Computed values

Calculations on Sn3HfO8 (space group P-4m2, #115) (-0.5% [001] uniaxial strain) with DFT (r2SCAN) yield a static permittivity of 9.5.